At the r2SCAN+rVV10 level, K₃Sc₃HfSe₈ (R3̄m, no. 166) shows a formation energy from the elements of -1.8 eV per atom.
According to r²SCAN, La₃Ni₂Al₃ (Cmcm, no. 63) has a formation energy from the elements of -0.4 eV per atom.
According to r2SCAN+rVV10, HgInAlTe2Se2 (P1) has a formation energy from the elements of -0.5 eV per atom.
According to r²SCAN, Y₃Mg₂Ir₃Zn (Amm2, no. 38) has a formation energy from the elements of -0.7 eV per atom.
According to r²SCAN, Pd₃PtAl₄ (R3, no. 146) has a formation energy from the elements of -1.0 eV per atom.
According to r²SCAN, RbTcF₈ (P4/nmm, no. 129) has a formation energy from the elements of -2.2 eV per atom.
According to r²SCAN, Y₃Ni₄Zn₂ (C2/m, no. 12) has a formation energy from the elements of -0.4 eV per atom.
At the r²SCAN level, ScZnSn (P6₃/mmc, no. 194) shows a formation energy from the elements of -0.5 eV per atom.
According to r²SCAN, Sr₂Au₇Zn (P4̄m2, no. 115) has a formation energy from the elements of -0.5 eV per atom.
According to r²SCAN, DyAsS (Pnma) has a formation energy from the elements of -1.8 eV per atom.
At the r2SCAN+rVV10 level, Ca5MgTe6 (C2/m) shows a formation energy from the elements of -1.8 eV per atom.
According to r2SCAN+rVV10, C6H13NO4 (P2/c) has a formation energy from the elements of -0.5 eV per atom.
At the r²SCAN level, Sr3Ca4 (Immm) shows a formation energy from the elements of 0.0 eV per atom.
At the r²SCAN level, PtZn8Ga2 (C2/m) shows a formation energy from the elements of -0.1 eV per atom.
At the r²SCAN level, MgPd₃ (I4/mmm, no. 139) shows a formation energy from the elements of -0.5 eV per atom.
According to r2SCAN+U, CuZnP₂O₇ (P2₁/c, no. 14) has a formation energy from the elements of -2.1 eV per atom.
According to r²SCAN, Sr2Ag4Zn (P21/m) has a formation energy from the elements of -0.2 eV per atom.
At the r2SCAN+rVV10 level, C₅H₈N₄O₆ (P1̄, no. 2) shows a formation energy from the elements of -0.5 eV per atom.
At the r²SCAN level, Hf₃Pd₄Zn₄ (Immm, no. 71) shows a formation energy from the elements of -0.5 eV per atom.
At the r²SCAN level, Sc₂Pt₃AuSi₄ (P4̄m2, no. 115) shows a formation energy from the elements of -0.9 eV per atom.
According to r²SCAN, Cs₂CeO₃ (Cmc2₁, no. 36) has a formation energy from the elements of -2.5 eV per atom.
According to r2SCAN+rVV10, C₆H₁₄F₄N₂O₂Zr (P1̄, no. 2) has a formation energy from the elements of -1.0 eV per atom.
At the r²SCAN level, YNbB₄ (Immm, no. 71) shows a formation energy from the elements of -0.7 eV per atom.
At the r2SCAN+rVV10 level, Rb₆Sn₃Cl₁₄ (P3, no. 143) shows a formation energy from the elements of -1.8 eV per atom.